DFT results

Task: estimate the PET-MAD-S 1.6 (machine-learned potential) result for ZnGeN2 (P3m1).
Answer: formation energy -0.18 eV per atom

Q: What does r2SCAN give for Ta₂Hf₂CN₃ (#187) (remark: doubtful: it includes the strain energy of another functional's geometry)?
A: The formation energy is -1.33 eV per atom.

Task: estimate the PBE result for wurtzite MgTe (+1.5% equibiaxial strain in (0001), other strain components zero).
Answer: harmonic mean of the directional hole effective masses 0.406 m0, E_strained − E_unstrained 3.599 meV per atom and ⟨σ∥⟩ (tension positive) 1.111 GPa

Task: estimate the PBEsol result for CaMgTe₂ (#156) (+1.2% biaxial strain parallel to (0001)).
Answer: atomic volume 38.4 Å³ per atom

Task: estimate the PBEsol result for W2Mo5CrN8 (Pm) (-2% uniaxial strain along [010]).
Answer: lattice parameter a 4.921 Å, unit-cell edge length b 2.764 Å, length of lattice vector c 11.26 Å, theoretical density 10.97 g cm⁻³, mean nearest-neighbor separation 2.119 Å and distance from molybdenum to the closest atom in its first coordination shell 2.099 Å

Task: estimate the GFN1-xTB (tight binding) result for ordered Ga₀.₅In₀.₅N (#8).
Answer: atomic volume 14.9 Å³ per atom

Task: estimate the SCAN result for rock-salt ZrN.
Answer: density of electronic states g(E) within roughly 0.2 eV on either side of the Fermi level 0.323 states/eV per atom and average electron speed at the Fermi level 10.50 10⁵ m/s

Task: estimate the revPBE result for HfWO4 (P4/mmm).
Answer: density of electronic states g(E) within roughly 0.2 eV on either side of the Fermi level 0.681 states/eV per atom

Q: What does PBEsol give for γ-CuTi-type TiAg?
A: The density of electronic states g(E) within roughly 0.2 eV on either side of the Fermi level is 0.479 states/eV per atom, the direction-averaged Drude plasma frequency is 4.345 eV, the Drude plasma frequency for light polarized in the basal plane is 4.692 eV, the unscreened plasma frequency along c is 3.550 eV, the ρ0λ averaged over transport directions is 17.14 10⁻¹⁶ Ω m² and the basal-plane ρλ is 16.47 10⁻¹⁶ Ω m².

Task: estimate the PBE+D3(BJ) result for ZrPt₃S₆Se₂ (#156).
Answer: formation energy -0.73 eV per atom

Task: estimate the PBE result for Ga3Al3P4As2 (Pmm2) (-1% uniaxial strain along [010]).
Answer: lattice parameter a 3.952 Å, unit-cell edge length b 3.912 Å, length of lattice vector c 16.79 Å, theoretical density 3.607 g cm⁻³, mean nearest-neighbor separation 2.401 Å and distance from gallium to the closest atom in its first coordination shell 2.393 Å

Q: What does RPBE give for Al₃AsSb₂ (#119)?
A: The harmonic mean of the directional hole effective masses is 0.204 m0.

Task: estimate the PET-OMAD-S (machine-learned potential) result for ordered Ga₀.₅Al₀.₅As (#115) (-4.5% biaxial strain parallel to (001)).
Answer: atomic volume 21.7 Å³ per atom

Q: What does LDA give for Sn₃HfTi₂O₉ (#65) (under an applied pressure of 2 GPa)?
A: The lattice parameter a is 5.566 Å, the unit-cell edge length b is 16.72 Å, the length of lattice vector c is 3.937 Å, the theoretical density is 7.019 g cm⁻³, the mean nearest-neighbor separation is 2.024 Å and the average of the 12 shortest interatomic distances from the Sn site is 2.790 Å.

Task: estimate the GLLB-SC result for Zn3S2Se (P3m1) (+3.6% biaxial strain in the (0001) plane, other dimensions held).
Answer: calculated electronic band gap 2.42 eV

Task: estimate the CHGNet 0.3.0 (machine-learned potential) result for NaLaZn₂Cd₂P₄ (#6).
Answer: atomic volume 21.8 Å³ per atom

Q: What does PET-MAD-S 1.6 (machine-learned potential) give for SbBP₂ (#156)?
A: The atomic volume is 19.5 Å³ per atom.

Task: estimate the PBE result for PbBi₅ (#189) (under an applied pressure of 3 GPa).
Answer: calculated electronic band gap 0.00 eV

Task: estimate the PBEsol result for ordered NiGa₀.₂₅Al₀.₇₅ (#123).
Answer: atomic volume 11.8 Å³ per atom

Q: What does PBE give for SnS2 (P42/mnm)?
A: The atomic volume is 25.0 Å³ per atom.

Task: estimate the RPBE result for NaSbF₆ (#225) (-0.8% uniaxial deformation along [110]).
Answer: calculated lowest direct band-gap energy E_dir 4.896 eV

Task: estimate the PBEsol result for CdSnSe₂ (#115) (remark: doubtful: the cell is unstable against strain in DFT).
Answer: C11 48.68 GPa, C12 32.86 GPa, C13 40.65 GPa, C33 53.76 GPa and C44 -57.29 GPa

Task: estimate the SevenNet-0 (machine-learned potential) result for Ag₅LiF₆ (#164) (remark: without LO-TO splitting).
Answer: top zone-centre optical mode 333 1/cm

Task: estimate the MACE-MPA-0+D3(BJ) (machine-learned potential) result for Hf2SSe3 (P3m1) (+2% biaxial strain in the (0001) plane, other dimensions held).
Answer: lowest zone-centre optic mode frequency (negative when imaginary) 20.95 1/cm

Task: estimate the PBE result for ordered Ga₀.₇₅Al₀.₂₅N (#6) (-0.75% biaxial strain parallel to (001)).
Answer: distance from aluminum to the furthest atom in its first coordination sphere 1.911 Å and perpendicular strain ε⊥ along the (001) normal 0.456 %

Task: estimate the PBE result for GaAlNP (#156).
Answer: formation energy -0.49 eV per atom

Task: estimate the PBEsol result for BaPbTi2O6 (Pmm2) (+1.5% shear strain between [001] and [010]) (remark: doubtful).
Answer: harmonic mean of the directional hole effective masses 0.884 m0

Task: estimate the r2SCAN result for LuTaO₄ (#115).
Answer: harmonic mean of the directional hole effective masses 1.447 m0

Q: What does PET-MAD-S 1.6 (machine-learned potential) give for ordered PbGe₀.₅Sn₀.₅ (#156)?
A: The C44 is 12.23 GPa, the Poisson's ratio (Voigt–Reuss–Hill average) is 0.328, the longitudinal wave speed cL in a polycrystal is 2.930 km/s, the transverse wave speed cT in a polycrystalline solid is 1.482 km/s and the elastic Debye temperature θD is 150.8 K.

Task: estimate the GLLB-SC result for Pb₆SSe₂Te₃ (#5) (remark: doubtful).
Answer: harmonic mean of the directional hole effective masses 0.172 m0

Task: estimate the HSE06@PBE result for LiAgNb₂O₆ (#146) (+2.4% biaxial strain parallel to (0001)).
Answer: calculated electronic band gap 4.54 eV

Task: estimate the PBEsol result for ReAl₆ (#63) (+0.8% uniaxial deformation along [100]).
Answer: density of electronic states g(E) within roughly 0.4 eV on either side of the Fermi level 0.245 states/eV per atom